- C22H16Cl2CuN8O8 (space group P-1): r2SCAN+rVV10 Cl quadrupolar coupling constant CQ (absolute value) 1.78 MHz, highest Cl NQR frequency 0.935 MHz